{"compound": "Rh₅Pt", "space_group": "P4/mmm, #123", "system": "at the lattice parameters of Pd₅Pt", "method": "MN12-L", "density of states within about 0.2 eV of the Fermi level [states/eV per atom]": 1.252}